Simulation summary

Within AM05, Y$_{3}$ZnAl$_{2}$ (P4/mmm) is found to have a density of states within about 0.2 eV of the Fermi level of 0.533 states/eV per atom.